formula & space group & system & theory & remark & result & measured \\
\hline
In$_5$GaAs$_3$Sb$_3$ & No. 6 & - & PBEsol & - & theoretical band gap E$_g$ 0.00 eV & - \\
PbSi2Ge3 & Cm & - & PBEsol & - & density of states N(E) averaged over approximately E$_F$ ± 0.4 eV 0.120 states/eV per atom & - \\
MoSiO$_4$ & No. 65 & point defect F$_\text{O}$ (next to 1 Si), with 6.25% fluorine & PBEsol & doubtful: the cells may differ in a second way, such as a distortion that only some of them made, so their differences needn't come from the stated change & a-axis length 6.355 Å; unit-cell parameter b 6.635 Å; unit-cell parameter c 2.701 Å; average distance from the impurity site to its closest neighbour 2.112 Å; change in average atomic volume 2.101 % & - \\
ThPd$_2$H$_2$ & No. 191 & (11-20) face, 9.2 Å slab & r2SCAN & - & distance between the top and bottom atomic planes of the slab 7.322 Å; shortest nearest-neighbor distance 1.809 Å & - \\
delta-tungsten mononitride & No. 187 & (11-20) face, 4.3 Å slab & PET-OMat-S (machine-learned potential) & - & surface energy γ 1.96 J/m² & - \\
K$_4$MnZnTe$_4$ & No. 23 & - & HSE06 & - & net spin moment 0.50 Bohr magnetons per atom & - \\
YTaMoW$_3$ & No. 160 & - & MACE-MPA-0 (machine-learned potential) & - & ΔH$_f$ 0.10 eV per atom & - \\
Hf$_5$SiN$_8$ & No. 216 & point defect Vac$_\text{Hf}$[0] (4-fold site), 28-site supercell, all Δμ = 0 relative to the elemental phases & LDA & doubtful: it includes the strain energy of another functional's geometry & energy of formation 12.42 eV & - \\
W4SeTe7 & Pm & - & PET-MAD-S 1.6 (machine-learned potential) & doubtful: it includes the strain energy of another functional's geometry & ΔH$_f$ -0.13 eV per atom & - \\
TiP-type HfAs & No. 194 & (11-20) face, 7.5 Å slab & PBEsol & - & surface energy γ 1.60 J/m² & - \\
Fe$_4$Co & No. 87 & - & PET-OMat-S (machine-learned potential) & - & V/N 11.5 Å³/atom & - \\
SnPtS$_2$Se$_2$ & No. 12 & isolated sheet, 1-layer & PBE+D3(BJ) & - & ionisation energy 5.43 eV & - \\
AsBrZn₂ & No. 160 & (112̄0) surface, 6.1 Å thick film & LDA & - & E$_{vac}$ − E$_{CBM}$ 4.20 eV & - \\
PdAu & No. 166 & point defect Vac$_\text{Pd}$[0], 32-atom host supercell, Pd-rich regime & LDA & doubtful & energy of formation 1.45 eV & - \\
WSiC$_2$ & No. 160 & - & r2SCAN & - & density of states N(E) averaged over approximately E$_F$ ± 0.4 eV 0.374 states/eV per atom & - \\
ScAlN$_2$ & No. 166 & (11-20) face, 9.1 Å slab & rev-vdW-DF2 & doubtful: it includes the strain energy of another functional's geometry & surface energy γ 2.91 J/m² & - \\
FePSe$_3$ & No. 148 & isolated sheet, 2-layer slab & LDA & doubtful & ionisation energy 5.04 eV & - \\
Co$_2$Pt$_3$Ni & No. 12 & - & EAM (force field) & - & V/N 12.8 Å³/atom & - \\
TiPtSe$_4$ & No. 164 & point defect Vac$_\text{Se}$[0] (next to 3 Ti), 24-site supercell, all Δμ = 0 relative to the elemental phases & rVV10 & doubtful: it includes the strain energy of another functional's geometry & energy of formation 2.66 eV & - \\
Al$_5$AsSb$_4$ & No. 8 & - & r2SCAN & - & harmonic mean of the directional hole effective masses 0.222 m_0 & - \\
WGeSi & No. 107 & point defect Vac$_\text{Ge}$[0], 27-site supercell, all Δμ = 0 relative to the elemental phases & r2SCAN & doubtful: it includes the strain energy of another functional's geometry & energy of formation 2.02 eV & - \\
Sc2GaAlO6 & Cm & Cl substituting for O (next to 1 Al, 1 Ga and 2 Sc), 1 in 24 & r2SCAN+D3(BJ)-ATM & - & net magnetic moment of the simulation cell (spin only) 1 μ_B; maximum site-projected spin moment 0.203 μ_B & - \\
rocksalt magnesium monosulfide & - & (001) face, 13.1 Å slab & HSE06@PBE & - & theoretical band gap E$_g$ 3.78 eV & - \\
In3PAsSb & Cm & (010) surface, 6.5 Å film & HSE06 & - & E$_{vac}$ − E$_{CBM}$ 4.23 eV & - \\
rocksalt manganous oxide & No. 225 & point defect Au$_\text{Mn}$, sublattice concentration 1/16 & LDA & not the ground state; doubtful: it includes the strain energy of another functional's geometry & substitution energy E$_{sub}$ 2.53 eV & - \\
LaCu$_2$Ni$_3$ & No. 191 & - & SCAN & doubtful: it includes the strain energy of another functional's geometry & ΔH$_{mix}$ relative to LaNi$_5$ (P6/mmm) and LaCu$_5$ (P6/mmm) -16.84 meV/atom & - \\
CuAgAl2S2Se2 & P1 & - & B3PW91 & - & theoretical band gap E$_g$ 2.53 eV & - \\
hcp Ru & P63/mmc & - & LDA & - & density of states N(E) averaged over approximately E$_F$ ± 0.2 eV 0.771 states/eV per atom; Fermi-surface average of v$_F$ 6.761 10⁵ m/s & - \\
anatase-type SnO2 & I41/amd & - & HSE06@PBE & - & theoretical band gap E$_g$ 3.51 eV & SnO2 (P42/mnm): band gap = 3.47 eV (298 K) \\
HfZr$_3$O$_8$ & No. 121 & - & PBEsol & doubtful & harmonic mean of the directional hole effective masses 1.613 m_0 & - \\
PbSnSSe & No. 160 & (11-20) face, 12.8 Å slab & HSE06@PBE & - & theoretical smallest valence-to-conduction band gap at the same k-point 1.344 eV & - \\
MgHgCd$_2$Te$_4$ & No. 82 & - & PBEsol & - & harmonic mean of the directional hole effective masses 0.155 m_0; G$_{Hill}$ 13.31 GPa; E$_{Hill}$ 35.94 GPa; highest Γ-point phonon frequency of the simulation cell 243.7 cm^-1; ΔH$_{mix}$ relative to MgCdTe$_2$ (I-42d) and HgCdTe$_2$ (I-42d) 3.562 meV/atom; VRH Poisson's ratio 0.350 & - \\